Computed values

Compound  System  Functional  Remark  ΔEB(O 1s, initial state) with respect to the pristine-film O average [eV]  Initial-state O 1s core-level binding energy shift relative to the same atom in the defect-free structure [eV]
amorphous InGaZnO4  O atom (bonded to 2 In and 2 Zn; 3.67 Å from the defect) at interstitial H (charge -1; as H on metal; nearest metals Zn at 1.7 Å, In at 1.8 Å, Zn at 2.8 Å, In at 2.8 Å and Ga at 2.9 Å)  r2SCAN  not checked against measurements; a learned potential made the glass; usually not the lowest form at this charge; without the cell's charged background, about 0.2 eV higher per unit of positive charge; with the core hole its sign may differ  -0.27  -0.03